Calculated properties

Task: estimate the DD-PBE0 on HSE06 geometries result for aluminum-site titanium neighboring aluminum-site yttrium in AlN (charge -1, spin 1, about Cs symmetry, nucleus: N with 2 Al at 1.81 Å, 1 Y at 2.12 Å and 1 Ti at 2.18 Å, 2.18 Å from the atom with the most spin).
Answer: ¹⁴N Fermi contact hyperfine constant -2.84 MHz, nitrogen-14 anisotropic hyperfine parameter (A∥ − a)/2 -0.52 MHz, ¹⁴N nuclear quadrupole coupling constant -1.29 MHz and ∫(ρ↑ − ρ↓) dV over the atom's Voronoi cell 0.055 electrons